Simulation summary

With r2SCAN+D3(BJ), we obtain for a neutral Ti interstitial in MgZr2Ti (P4/mmm) (36-atom cell) a DOS near E_F (about ±0.4 eV) of 0.853 states/eV per atom. With BEEF-vdW, we obtain for a Ni-on-Pt substitution in AuPt (R-3m, no. 166) (1 in every 16 substituted) a DOS near E_F (about ±0.4 eV) of 0.767 states/eV per atom. Calculations on Al₂CoLaMg (P4/mmm, no. 123) with DFT-PBEsol yield a DOS near E_F (about ±0.4 eV) of 0.410 states/eV per atom. Calculations on neutral H at an interstitial site in Mo₁₄WNb (P4/mmm, no. 123) (32 atoms/cell) with rev-vdW-DF2 yield a DOS near E_F (about ±0.4 eV) of 0.626 states/eV per atom.